Calculated properties

* AgMg5 in R32, on the lattice of Mg5In: LDA density of states within about 0.2 eV of the Fermi level 0.326 states/eV per atom
* Al2MgO4 spinel in Fd-3m, -0.8% biaxial strain in the (111) plane: r²SCAN lowest optical phonon at the zone centre (negative if imaginary) 267.9 cm⁻¹, mean lattice thermal conductivity at 300 K 40.14 W/(m K), lattice thermal conductivity across the c axis at 300 K 39.91 W/(m K), lattice thermal conductivity along the c axis at 300 K 40.60 W/(m K), mean lattice thermal conductivity at 300 K with a single isotope of each element 40.67 W/(m K) [measured: unstrained Al2MgO4 (spinel, Fd-3m): thermal conductivity = 14.6 W/(m K) (298 K), thermal conductivity = 14.6 W/(m K) (300 K)]
* Se2SnTe2Zn2 in P2: r2SCAN+D3(BJ)-ATM energy of mixing from Zn2SnSe4 and Zn2SnTe4 in the P-42m structure 17.60 meV/atom
* C7GeSi6 in I-4m2: GFN1-xTB (tight binding) lowest optical phonon at the zone centre (negative if imaginary) 130.6 cm⁻¹